Crystal & Space group & Functional & Remark & Energy of mixing from Sc3N2 and Y3N2 in the P-3m1 structure [meV/atom] \\
\hline
Y$_{2}$ScN$_{2}$ & Cm, No. 8 & LDA & doubtful: it includes the strain energy of another functional's geometry & 55.56 \\